Computed values

- IrCoSi2 [P2_1], +1% uniaxial strain along [100]: PET-OMat-S (machine-learned potential) strain energy 0.632 meV/atom, applied uniaxial stress (σ > 0 for tension) 1.596 GPa
- ordered MoS0.5Se1.5, ultrathin sheet, +3.2% uniaxial strain along a shortest lattice vector, other dimensions held: r2SCAN (remark: doubtful) ionization potential 5.55 eV
- silica [P6_222]: PBEsol structural energy difference relative to the Cc form 6.93 meV/atom
- VTiSi2 [Cmmm], on the lattice of HfTiSi2: PBE (remark: doubtful) ⟨v_F⟩ 2.656 10⁵ m/s